Calculated properties

With r2SCAN+rVV10, we obtain for a (101̄0) slab of Al₂Co₃Mo₃ in #155 (film 8.0 angstroms in thickness) (remark: doubtful: it includes the strain energy of another functional's geometry) a surface energy of 2.7 J m⁻².
With DFT (PBEsol), we obtain for Ba2N6BrCl in Pm a cell volume per atom of 19 A^3/atom.